Simulation summary

## HfPdZn2 (110) [No. 216], 4.4 Å film
r2SCAN results
mean nearest-neighbour distance: 2.717 Å
distance between the top and bottom atomic planes of the slab: 3.263 Å
shortest interatomic distance: 2.650 Å

## ordered In0.2Al0.8P0.4As0.6 (010) [No. 8], 6.0 Å film
HSE06 results
mean nearest-neighbour distance: 2.392 Å
distance between the top and bottom atomic planes of the slab: 4.505 Å
shortest interatomic distance: 2.314 Å

## Mn5FeCo6 (010) [No. 65], 11.9 Å film
r2SCAN results
mean nearest-neighbour distance: 2.448 Å
distance between the top and bottom atomic planes of the slab: 10.13 Å
shortest interatomic distance: 2.429 Å

## In2Te (100) [No. 63], 4.3 Å film
r2SCAN results
mean nearest-neighbour distance: 2.912 Å
distance between the top and bottom atomic planes of the slab: 3.017 Å
shortest interatomic distance: 2.901 Å

## In4SbTe3 (100) [No. 139], 9.2 Å film
r2SCAN results
mean nearest-neighbour distance: 3.027 Å
distance between the top and bottom atomic planes of the slab: 6.716 Å
shortest interatomic distance: 2.939 Å

## YGa3Al2 [P-3m1], (11-20) surface, 4.5 Å film
r2SCAN results
mean nearest-neighbour distance: 2.670 Å
distance between the top and bottom atomic planes of the slab: 2.510 Å
shortest interatomic distance: 2.559 Å

## CdZn2S3 (010) [No. 9], 11.7 Å film
r2SCAN results
mean nearest-neighbour distance: 2.331 Å
distance between the top and bottom atomic planes of the slab: 10.12 Å
shortest interatomic distance: 2.245 Å

## TiPdNiGa (110) [No. 216], 8.5 Å film
r2SCAN results
mean nearest-neighbour distance: 2.520 Å
distance between the top and bottom atomic planes of the slab: 6.436 Å
shortest interatomic distance: 2.429 Å

## Ca3Ga2Ge2 (100) [No. 71], 10.1 Å film
r2SCAN results
mean nearest-neighbour distance: 2.760 Å
distance between the top and bottom atomic planes of the slab: 8.479 Å
shortest interatomic distance: 2.398 Å

## CsF2 (001) [No. 139], 10.7 Å film
r2SCAN results
mean nearest-neighbour distance: 2.244 Å
distance between the top and bottom atomic planes of the slab: 9.021 Å
shortest interatomic distance: 1.967 Å

## CoPt3Ni3, (010)-oriented slab, about 7 Å thick (on the ordered crystal's own axes), with Ru for the outermost Pt
PBEsol results
mean nearest-neighbour distance: 2.476 Å
geometric thickness (center to center of the outermost atoms): 5.680 Å
distance from a substituent to the closest unsubstituted atom of the slab: 2.436 Å

## AuCu I (101), 15.5 Å film
r2SCAN results
mean nearest-neighbour distance: 2.672 Å
distance between the top and bottom atomic planes of the slab: 13.53 Å
shortest interatomic distance: 2.655 Å

## MnGaSi (001) [No. 139], 9.2 Å film
r2SCAN results
mean nearest-neighbour distance: 2.416 Å
distance between the top and bottom atomic planes of the slab: 6.534 Å
shortest interatomic distance: 2.344 Å

## LaCO (010) [No. 12], 7.9 Å film
PBEsol results
mean nearest-neighbour distance: 1.937 Å
distance between the top and bottom atomic planes of the slab: 6.023 Å
shortest interatomic distance: 1.261 Å

## ZrNiSi [Imm2], (100) surface, 9.8 Å film
r2SCAN results
mean nearest-neighbour distance: 2.427 Å
distance between the top and bottom atomic planes of the slab: 8.029 Å
shortest interatomic distance: 2.257 Å

## ordered SrPtGa0.5Al0.5 (110) [No. 72], 11.4 Å film
r2SCAN results
mean nearest-neighbour distance: 2.710 Å
distance between the top and bottom atomic planes of the slab: 9.833 Å
shortest interatomic distance: 2.435 Å

## Ti4NbCN4 (110) [No. 139], 8.5 Å film
r2SCAN results
mean nearest-neighbour distance: 2.037 Å
distance between the top and bottom atomic planes of the slab: 6.829 Å
shortest interatomic distance: 1.937 Å

## silver gallate (010) [No. 33], 7.1 Å film
HSE06 results
mean nearest-neighbour distance: 1.908 Å
distance between the top and bottom atomic planes of the slab: 6.140 Å
shortest interatomic distance: 1.752 Å

## ordered ZnS0.8Te0.2 (100) [No. 82], 4.3 Å film
HSE06 results
mean nearest-neighbour distance: 2.242 Å
distance between the top and bottom atomic planes of the slab: 3.699 Å
shortest interatomic distance: 2.165 Å

## NiB4 [R-3m], (11-20) surface, 5.8 Å film
r2SCAN results
mean nearest-neighbour distance: 1.717 Å
distance between the top and bottom atomic planes of the slab: 4.204 Å
shortest interatomic distance: 1.619 Å

## Sn2PtS6 [No. 12], 2D form, 2 layers
r2SCAN+D3(BJ) results
mean nearest-neighbour distance: 2.464 Å
geometric thickness (center to center of the outermost atoms): 8.771 Å
average interlayer distance d: 5.780 Å

## U2PN2 (11-20) [No. 164], 5.6 Å film
PBEsol results
mean nearest-neighbour distance: 2.272 Å
distance between the top and bottom atomic planes of the slab: 3.716 Å
shortest interatomic distance: 2.129 Å

## Pd2NiTe6 (10-10) [No. 162], 17.9 Å film
r2SCAN results
mean nearest-neighbour distance: 2.600 Å
distance between the top and bottom atomic planes of the slab: 15.98 Å
shortest interatomic distance: 2.552 Å

## BaCaIrGa (11-20) [No. 160], 4.3 Å film
r2SCAN results
mean nearest-neighbour distance: 2.664 Å
distance between the top and bottom atomic planes of the slab: 2.998 Å
shortest interatomic distance: 2.412 Å

## Mn2Co3Al (010) [No. 65], 5.9 Å film
PBEsol results
mean nearest-neighbour distance: 2.405 Å
distance between the top and bottom atomic planes of the slab: 3.906 Å
shortest interatomic distance: 2.395 Å

## Sc4HfRu (110) [No. 123], 9.0 Å film
r2SCAN results
mean nearest-neighbour distance: 2.825 Å
distance between the top and bottom atomic planes of the slab: 6.854 Å
shortest interatomic distance: 2.594 Å

## Ti5CrN6 [C2/m], (010) surface, 13.3 Å film
PBEsol results
remark: not the ground state
mean nearest-neighbour distance: 2.040 Å
distance between the top and bottom atomic planes of the slab: 11.82 Å
shortest interatomic distance: 1.970 Å

## PtSbSe (010) [No. 31], 10.3 Å film
r2SCAN results
mean nearest-neighbour distance: 2.531 Å
distance between the top and bottom atomic planes of the slab: 9.768 Å
shortest interatomic distance: 2.412 Å

## NaCl-type stannous selenide (110), 8.4 Å film
PBEsol results
mean nearest-neighbour distance: 2.771 Å
distance between the top and bottom atomic planes of the slab: 6.243 Å
shortest interatomic distance: 2.770 Å

## Pt2Ni3Al5 [P2/m], (110) surface, 10.9 Å film
r2SCAN results
mean nearest-neighbour distance: 2.443 Å
distance between the top and bottom atomic planes of the slab: 10.01 Å
shortest interatomic distance: 2.305 Å

## MgS2 (001) [No. 205], 15.2 Å film
HSE06 results
mean nearest-neighbour distance: 2.232 Å
distance between the top and bottom atomic planes of the slab: 13.54 Å
shortest interatomic distance: 2.069 Å

## Ti6C2O (001) [No. 136], 9.2 Å film
r2SCAN results
mean nearest-neighbour distance: 2.037 Å
distance between the top and bottom atomic planes of the slab: 7.653 Å
shortest interatomic distance: 1.937 Å